First-principles data

At the PBE0-D3(BJ)//ωB97X-D3(BJ) level, the gas-phase dissociative ionization e⁻ + GaMe2(NCO) → GaMe(NCO)⁺ + CH3 + 2 e⁻ (remark: not checked against measurements) shows a reaction threshold energy from thermochemistry at 0 K of 10.05 eV.

At the ωB97M-V//ωB97X-D3(BJ) level, the gas-phase dissociative electron attachment e⁻ + SiF(NH2) → Si(NH2) + F⁻ (remark: not checked against measurements) shows a reaction threshold energy from thermochemistry at 0 K of 3.06 eV.

At the ωB97M-V//ωB97X-D3(BJ) level, the gas-phase dissociative electron attachment e⁻ + Ru(allyl)Cl(CO) → RuCl(CO)⁻ + allyl (remark: not checked against measurements) shows a reaction threshold energy from thermochemistry at 0 K of 0.74 eV.

At the r2SCAN-D4//ωB97X-D3(BJ) level, the reaction Sb(NH2)3(g) + e⁻ → Sb(NH2)2(g) + NH2⁻(g) (remark: not checked against measurements) shows a reaction threshold energy from thermochemistry at 0 K of 2.20 eV.

According to r2SCAN-D4//ωB97X-D3(BJ), the gas-phase dissociative electron attachment e⁻ + SiFBr3 → SiFBr2⁻ + Br (remark: not checked against measurements) has a reaction threshold energy from thermochemistry at 0 K of 1.08 eV.

According to B2GP-PLYP-D3(BJ)//ωB97X-D3(BJ), the gas-phase dissociative ionization e⁻ + AsFBr → AsF + Br⁺ + 2 e⁻ (remark: not checked against measurements) has a reaction threshold energy from thermochemistry at 0 K of 14.36 eV.

At the CCSD(T)//ωB97X-D3(BJ) level, the gas-phase dissociative ionization e⁻ + CNMe → CN + CH3⁺ + 2 e⁻ (parent molecule: methyl isocyanide) shows a reaction threshold energy from thermochemistry at 0 K of 13.97 eV.

According to ωB97M-V//ωB97X-D3(BJ), the gas-phase ion-pair formation e⁻ + P(OEt)2 → P(OEt)⁻ + OEt⁺ (rearranged) + e⁻ (remark: not checked against measurements) has a reaction threshold energy from thermochemistry at 0 K of 9.18 eV.

According to ωB97M-V//ωB97X-D3(BJ), the gas-phase dissociative ionization e⁻ + CuCp(OH) → Cu(OH)⁺ + Cp + 2 e⁻ (remark: not checked against measurements) has a reaction threshold energy from thermochemistry at 0 K of 11.27 eV.

At the B2GP-PLYP-D3(BJ)//ωB97X-D3(BJ) level, dissociative ionization of gas-phase SnBr4 by electron impact to give SnBr3⁺ + Br + 2e⁻ (remark: not checked against measurements) shows a reaction threshold energy from thermochemistry at 0 K of 11.15 eV.

According to PBE0-D3(BJ)//ωB97X-D3(BJ), the gas-phase ion-pair formation e⁻ + InMe2(OMe) → InMe2⁺ + OCH3⁻ + e⁻ (remark: not checked against measurements) has a reaction threshold energy from thermochemistry at 0 K of 7.60 eV.

According to PBE0-D3(BJ)//ωB97X-D3(BJ), dissociative ionization of gas-phase SbCl3(PH3) by electron impact to give SbCl2(PH3)⁺ + Cl + 2e⁻ (remark: not checked against measurements) has a reaction threshold energy from thermochemistry at 0 K of 10.12 eV.

At the PBE0-D3(BJ)//ωB97X-D3(BJ) level, the gas-phase dissociative electron attachment e⁻ + BMeF2 → BF2 + CH3⁻ (remark: not checked against measurements) shows a reaction threshold energy from thermochemistry at 0 K of 4.64 eV.

According to r2SCAN-D4//ωB97X-D3(BJ), the gas-phase dissociative ionization e⁻ + GaMe2(dmae) → GaMe(dmae)⁺ + CH3 + 2 e⁻ (dmae: 2-dimethylaminoethoxo) (remark: not checked against measurements) has a reaction threshold energy from thermochemistry at 0 K of 8.22 eV.

According to PBE0-D3(BJ)//ωB97X-D3(BJ), the gas-phase dissociative ionization e⁻ + PhPO3H2 → C6H6O3P⁺ (SMILES [O]P(=O)(O)c1ccccc1) + H + 2 e⁻ (parent molecule: phenylphosphonic acid) (remark: not checked against measurements; a ground state's spin is unsure) has a reaction threshold energy from thermochemistry at 0 K of 14.22 eV.

At the CCSD(T)//ωB97X-D3(BJ) level, the gas-phase dissociative ionization e⁻ + Se(vinyl) → Se⁺ + C2H3 + 2 e⁻ (remark: not checked against measurements) shows a reaction threshold energy from thermochemistry at 0 K of 12.72 eV.